First-principles data

AlN(0001), with three F for every four top Al atoms, surface Al atom (bonded to F and 3 N; 1.7 Å below the adsorbate-free surface's top heavy atom; one of 2 alike) beside reacted HBr (split into Br (on Al) and H (on F)), coverage 1.00 per nm²
functional: HSE06 ΔSCF on r2SCAN+rVV10 geometries
remark: its lab check passed, but had no case like this; the slab has an unscreened polarization field; the slab's own field lowers the top's lines by roughly 0.55 eV against the substrate's; its calibration, in a metal, may not carry over; other products may be lower
BE(Al 2p3/2) relative to E_vac of the surface prior to adsorption (single-line experimental calibration): 79.79 eV

clean Y₂O₃(111) surface of the bixbyite phase, ligand transfer O* + SiF4 → O-SiF3* + F*, which hands F to a top Y atom (originally bonded to 5 O), lateral cell area of 1.94 nm²
functional: RPBE//r2SCAN+rVV10
remark: not checked against measurements
adsorption energy before reaction (negative if bound): -1.36 eV